DFT results

Compound; Space group; Theory; Remark; Energy of formation [eV per atom]
intermetallic IrPd₂Sn₄; R3̄m, rhombohedral; rev-vdW-DF2; doubtful: it includes the strain energy of another functional's geometry; -0.19